Q: What does r2SCAN+rVV10 give for a SrRuO$_3$/t-PbTiO$_3$ (P4mm)/SrRuO$_3$ (001) junction with RuO$_2$-terminated electrodes at zero bias (short circuit) (17 cation planes thick, ending in PbO, cubic perovskite SrRuO3 strained to fit the film, abrupt single-domain model, with Sr in place of all the outermost cations at its top interface, polarized toward the top interface) (remark: not checked against measurements; carriers spilled into the film in r2SCAN+rVV10, so barriers and fields reflect a pinned band edge, not the interface)?
A: The out-of-plane electric field E$_z$ inside the film (negative if antiparallel to P) is -4.6 MV/cm.

Q: What does r2SCAN+rVV10 give for a capacitor at V = 0 (film: wurtzite GaN (0001), both electrodes: NiSi$_2$ (111) with Si termination) (8 cation layers thick, fluorite-structure NiSi$_2$ strained to match the film, single domain with abrupt interfaces) (remark: not checked against measurements; carriers spilled into the film in r2SCAN+rVV10, so barriers and fields reflect a pinned band edge, not the interface)?
A: The out-of-plane electric field E$_z$ inside the film (negative if antiparallel to P) is 6.3 MV/cm.

Q: What does TASK on r2SCAN+rVV10 geometries give for a short-circuited W(110)/Hf$_{0.5}$Zr$_{0.5}$O$_2$(001)/W(110) capacitor with a polar Pca2_1 film (single-domain ordered alloy film of 8 cation planes, atomically sharp contacts to bcc tungsten strained to match it, P with respect to cubic fluorite, 1/2 additional nitrogen per outermost cation at the upper contact, polarized toward the lower contact) (remark: not checked against measurements)?
A: The out-of-plane electric field E$_z$ inside the film (negative if antiparallel to P) is 0.6 MV/cm.

Q: What does PBEsol on r2SCAN+rVV10 geometries give for a T-phase (P4mm) BaTiO$_3$ (001) layer between two grounded Cr (001) contacts (17 cation planes thick, ending in BaO, bcc Cr strained to fit the film, abrupt single-domain model, polarity named as it started) (remark: not checked against measurements; the film lost most of its polarization as it relaxed; carriers spilled into the film in r2SCAN+rVV10, so barriers and fields reflect a pinned band edge, not the interface; rough, as the potential in the film isn't linear)?
A: The out-of-plane electric field E$_z$ inside the film (negative if antiparallel to P) is 0.0 MV/cm.

Q: What does r2SCAN+rVV10 give for a wurtzite-structured AlN(0001) thin film with tungsten-terminated WN(0001) top and bottom electrodes shorted together (8-cation-layer film, WN electrodes (NiAs structure) strained to the film's lattice, monodomain, sharp interfaces) (remark: not checked against measurements)?
A: The out-of-plane electric field E$_z$ inside the film (negative if antiparallel to P) is 4.2 MV/cm.

Q: What does PBEsol on r2SCAN+rVV10 geometries give for a wurtzite AlN(0001) thin-film capacitor with its top and bottom Al(111) electrodes shorted together (t$_{FE}$ = 6 cation layers, Al (FCC) strained to match the FE, single domain, abrupt metal/FE interfaces) (remark: not checked against measurements; the film is so thin that its interfaces distort its middle; an electrode reconstructed)?
A: The out-of-plane electric field E$_z$ inside the film (negative if antiparallel to P) is 0.7 MV/cm.

Task: estimate the LDA on r2SCAN+rVV10 geometries result for a T-phase (P4mm) KNbO$_3$ (001) layer between two grounded Au (001) contacts (17 cation planes thick, ending in NbO2, fcc Au strained to fit the film, abrupt single-domain model) (remark: not checked against measurements; sensitive to the k-mesh; carriers spilled into the film in r2SCAN+rVV10, so barriers and fields reflect a pinned band edge, not the interface).
Answer: out-of-plane electric field E$_z$ inside the film (negative if antiparallel to P) -0.1 MV/cm

Q: What does TASK on r2SCAN+rVV10 geometries give for a shorted capacitor of polar (Pca21) Hf0.5Zr0.5O2 (001) between Ti-ended TiN(111) electrodes (8 cation planes thick, ordered alloy, rock-salt TiN strained to fit the film, abrupt single-domain model, polarization counted from cubic fluorite, with 1/2 N added for each outermost cation at its top interface, polarized toward the top interface) (remark: not checked against measurements; a band edge is near the Fermi level in r2SCAN+rVV10, so carriers may spill into the film)?
A: The out-of-plane electric field E$_z$ inside the film (negative if antiparallel to P) is -4.3 MV/cm.

Task: estimate the PBEsol on r2SCAN+rVV10 geometries result for a short-circuited Mo(110)/Hf$_{0.5}$Zr$_{0.5}$O$_2$(001)/Mo(110) capacitor with a polar Pca2_1 film (single-domain ordered alloy film of 8 cation planes, atomically sharp contacts to bcc molybdenum strained to match it, P with respect to cubic fluorite, 1/2 additional nitrogen per outermost cation at the upper contact, polarized toward the lower contact) (remark: not checked against measurements).
Answer: out-of-plane electric field E$_z$ inside the film (negative if antiparallel to P) 0.1 MV/cm

Q: What does LDA on r2SCAN+rVV10 geometries give for a T-phase (P4mm) BaTiO$_3$ (001) layer between two grounded Ag (001) contacts (17 cation planes thick, ending in BaO, fcc Ag strained to fit the film, abrupt single-domain model) (remark: not checked against measurements; sensitive to the k-mesh)?
A: The out-of-plane electric field E$_z$ inside the film (negative if antiparallel to P) is -2.3 MV/cm.

Task: estimate the r2SCAN+rVV10 result for a wurtzite Al$_{0.67}$Sc$_{0.33}$N(0001) thin-film capacitor with its top and bottom Pt(111) electrodes shorted together (8 cation planes thick, ordered alloy with zigzag chains of the rarer cation, fcc Pt strained to fit the film, single domain, with 1 N added for each outermost cation at its top interface, polarized away from the top interface) (remark: not checked against measurements; an interface reacted).
Answer: out-of-plane electric field E$_z$ inside the film (negative if antiparallel to P) -0.7 MV/cm

Task: estimate the RPBE on r2SCAN+rVV10 geometries result for a short-circuited Pt(111)/Hf$_{0.5}$Zr$_{0.5}$O$_2$(001)/Pt(111) capacitor with a polar Pca2_1 film (film thickness 8 cation planes, chemically ordered alloy, face-centered cubic platinum strained in-plane to match the film, atomically sharp interfaces, single-domain state, P measured from cubic fluorite) (remark: not checked against measurements; the electrode is strained by up to 5.7%; an electrode reconstructed).
Answer: out-of-plane electric field E$_z$ inside the film (negative if antiparallel to P) 0.7 MV/cm

Task: estimate the r2SCAN+rVV10 result for a T-phase (P4mm) PbTiO$_3$ (001) layer between two grounded Pd (001) contacts (17 cation planes thick, ending in TiO2, fcc Pd strained to fit the film, abrupt single-domain model) (remark: not checked against measurements; carriers spilled into the film in r2SCAN+rVV10, so barriers and fields reflect a pinned band edge, not the interface).
Answer: out-of-plane electric field E$_z$ inside the film (negative if antiparallel to P) -3.3 MV/cm

Q: What does TASK on r2SCAN+rVV10 geometries give for a T-phase (P4mm) PbZr$_{0.5}$Ti$_{0.5}$O$_3$ (001) layer between two grounded Ag (001) contacts (17 cation planes thick, ending in PbO, ordered alloy, fcc Ag strained to fit the film, single domain) (remark: not checked against measurements; an interface reacted)?
A: The out-of-plane electric field E$_z$ inside the film (negative if antiparallel to P) is -1.1 MV/cm.

Task: estimate the r2SCAN+rVV10 result for a shorted capacitor of polar (Pca21) HfO2 (001) between Si-ended CoSi2(001) electrodes (8 cation planes thick, fluorite-type CoSi2 strained to fit the film, abrupt single-domain model, polarization counted from cubic fluorite) (remark: not checked against measurements; the electrode is strained by up to 5.6%).
Answer: out-of-plane electric field E$_z$ inside the film (negative if antiparallel to P) -0.6 MV/cm

Q: What does r2SCAN+rVV10 give for a short-circuited Ag(111)/HfO$_2$(001)/Ag(111) capacitor with a polar Pca2_1 film (8 cation layers, mismatch taken up by straining the fcc Ag, abrupt interfaces, no domain walls, P = 0 taken at cubic fluorite) (remark: not checked against measurements)?
A: The out-of-plane electric field E$_z$ inside the film (negative if antiparallel to P) is -2.0 MV/cm.

Q: What does PBEsol on r2SCAN+rVV10 geometries give for a SrRuO$_3$/t-BaTiO$_3$ (P4mm)/SrRuO$_3$ (001) junction with SrO-terminated electrodes at zero bias (short circuit) (17 cation-containing layers, TiO$_2$ facing the electrodes, cubic SrRuO$_3$ perovskite strained into registry with the film, atomically abrupt, monodomain) (remark: not checked against measurements; a band edge may be pinned at the Fermi level)?
A: The out-of-plane electric field E$_z$ inside the film (negative if antiparallel to P) is -2.0 MV/cm.

Q: What does PBEsol on r2SCAN+rVV10 geometries give for a shorted capacitor of wurtzite GaN (0001) between Co(0001) electrodes (8 cation planes thick, hcp Co strained to fit the film, abrupt single-domain model) (remark: not checked against measurements; an electrode reconstructed)?
A: The out-of-plane electric field E$_z$ inside the film (negative if antiparallel to P) is 2.4 MV/cm.

Q: What does r2SCAN+rVV10 give for a short-circuited Al(111)/Hf$_{0.5}$Zr$_{0.5}$O$_2$(001)/Al(111) capacitor with a polar Pca2_1 film (film thickness 8 cation planes, chemically ordered alloy, face-centered cubic aluminum strained in-plane to match the film, atomically sharp interfaces, single-domain state, P measured from cubic fluorite) (remark: not checked against measurements; the electrode is strained by up to 6.9%)?
A: The out-of-plane electric field E$_z$ inside the film (negative if antiparallel to P) is 0.1 MV/cm.

Q: What does r2SCAN+rVV10 give for a shorted capacitor of wurtzite AlN (0001) between Ti-ended TiN(111) electrodes (6 cation planes thick, rock-salt TiN strained to fit the film, abrupt single-domain model) (remark: not checked against measurements; the film is so thin that its interfaces distort its middle; sensitive to spin)?
A: The out-of-plane electric field E$_z$ inside the film (negative if antiparallel to P) is 2.5 MV/cm.

Task: estimate the LDA on r2SCAN+rVV10 geometries result for a shorted capacitor of wurtzite Al0.67Sc0.33N (0001) between Zr-ended ZrB2(0001) electrodes (8 cation planes thick, ordered alloy with zigzag chains of the rarer cation, AlB2-type ZrB2 strained to fit the film, abrupt single-domain model) (remark: not checked against measurements; carriers spilled into the film in r2SCAN+rVV10, so barriers and fields reflect a pinned band edge, not the interface).
Answer: out-of-plane electric field E$_z$ inside the film (negative if antiparallel to P) 7.3 MV/cm

Task: estimate the r2SCAN+rVV10 result for a capacitor at V = 0 (film: wurtzite Al$_{0.75}$Sc$_{0.25}$N (0001), both electrodes: ZrN (111) with Zr termination) (8-cation-layer film, minority cations ordered in zigzag chains, NaCl-type ZrN electrodes strained to the film's lattice, monodomain, sharp interfaces) (remark: not checked against measurements; a band edge is near the Fermi level in r2SCAN+rVV10, so carriers may spill into the film).
Answer: out-of-plane electric field E$_z$ inside the film (negative if antiparallel to P) 6.9 MV/cm

Task: estimate the TASK on r2SCAN+rVV10 geometries result for a T-phase (P4mm) PbTiO$_3$ (001) layer between two grounded Pt (001) contacts (17 cation planes thick, ending in PbO, fcc Pt strained to fit the film, abrupt single-domain model, with Ca in place of all the outermost cations at its top interface, polarized toward the top interface) (remark: not checked against measurements; carriers spilled into the film in r2SCAN+rVV10, so barriers and fields reflect a pinned band edge, not the interface).
Answer: out-of-plane electric field E$_z$ inside the film (negative if antiparallel to P) -5.1 MV/cm

Task: estimate the self-consistent HSE06 on r2SCAN+rVV10 geometries result for a wurtzite ZnO(0001) thin-film capacitor with its top and bottom Pd(111) electrodes shorted together (t$_{FE}$ = 8 cation layers, Pd (FCC) strained to match the FE, single domain, abrupt metal/FE interfaces) (remark: not checked against measurements; sensitive to spin; a band edge is near the Fermi level in r2SCAN+rVV10, so carriers may spill into the film; a hybrid is unreliable in the metal).
Answer: out-of-plane electric field E$_z$ inside the film (negative if antiparallel to P) 1.3 MV/cm

Q: What does TASK on r2SCAN+rVV10 geometries give for a shorted capacitor of polar (Pca21) Hf0.5Zr0.5O2 (001) between Ir(110) electrodes (8 cation planes thick, ordered alloy, fcc Ir strained to fit the film, abrupt single-domain model, polarization counted from cubic fluorite) (remark: not checked against measurements)?
A: The out-of-plane electric field E$_z$ inside the film (negative if antiparallel to P) is 0.7 MV/cm.

Q: What does RPBE on r2SCAN+rVV10 geometries give for a shorted capacitor of polar (Pca21) Hf0.5Zr0.5O2 (111) between Ru(0001) electrodes (6 cation planes thick, ordered alloy, hcp Ru strained to fit the film, abrupt single-domain model, polarization counted from cubic fluorite, with Ta in place of all the outermost cations and 1/2 O added for each outermost cation at its top interface, polarized away from the top interface) (remark: not checked against measurements)?
A: The out-of-plane electric field E$_z$ inside the film (negative if antiparallel to P) is 5.4 MV/cm.

Q: What does PBEsol on r2SCAN+rVV10 geometries give for a shorted capacitor of polar (Pca21) Hf0.5Zr0.5O2 (111) between Mo-ended MoN(0001) electrodes (6 cation planes thick, ordered alloy, NiAs-type MoN strained to fit the film, abrupt single-domain model, polarization counted from cubic fluorite) (remark: not checked against measurements; the electrode is strained by up to 5.4%)?
A: The out-of-plane electric field E$_z$ inside the film (negative if antiparallel to P) is -1.6 MV/cm.

Task: estimate the r2SCAN+rVV10 result for a shorted capacitor of tetragonal (P4mm) BaTiO3 (001) between Pd(001) electrodes (16 cation planes thick, ending in TiO2 below and BaO above, fcc Pd strained to fit the film, abrupt single-domain model, polarized toward the top interface) (remark: not checked against measurements).
Answer: out-of-plane electric field E$_z$ inside the film (negative if antiparallel to P) 0.5 MV/cm

Q: What does r2SCAN+rVV10 give for a capacitor at V = 0 (film: wurtzite ZnO (0001), both electrodes: NiSi$_2$ (111) with Si termination) (8 cation layers thick, fluorite-structure NiSi$_2$ strained to match the film, single domain with abrupt interfaces) (remark: not checked against measurements; carriers spilled into the film in r2SCAN+rVV10, so barriers and fields reflect a pinned band edge, not the interface)?
A: The out-of-plane electric field E$_z$ inside the film (negative if antiparallel to P) is 4.0 MV/cm.

Q: What does RPBE on r2SCAN+rVV10 geometries give for a capacitor at V = 0 (film: wurtzite Al$_{0.67}$Sc$_{0.33}$N (0001), both electrodes: ZrN (111) with Zr termination) (8-cation-layer film, minority cations ordered in zigzag chains, NaCl-type ZrN electrodes strained to the film's lattice, monodomain, sharp interfaces) (remark: not checked against measurements; a band edge may be pinned at the Fermi level)?
A: The out-of-plane electric field E$_z$ inside the film (negative if antiparallel to P) is -2.4 MV/cm.

Q: What does r2SCAN+rVV10 give for a capacitor at V = 0 (film: wurtzite Al$_{0.67}$Sc$_{0.33}$N (0001), both electrodes: NiSi$_2$ (111) with Si termination) (8 cation planes thick, ordered alloy with zigzag chains of the rarer cation, fluorite-type NiSi2 strained to fit the film, abrupt single-domain model) (remark: not checked against measurements)?
A: The out-of-plane electric field E$_z$ inside the film (negative if antiparallel to P) is 0.7 MV/cm.

Q: What does r2SCAN+rVV10 give for a short-circuited Ti(0001)/wurtzite AlN(0001)/Ti(0001) capacitor (8 cation planes thick, hcp Ti strained to fit the film, single domain) (remark: not checked against measurements; the electrode is strained by up to 5.9%; an interface reacted)?
A: The out-of-plane electric field E$_z$ inside the film (negative if antiparallel to P) is 6.3 MV/cm.